* TaNbAl6 [P4/mmm], +0.5% biaxial strain in the (001) plane: DFT (PBEsol) cell volume per atom 16 Å³/atom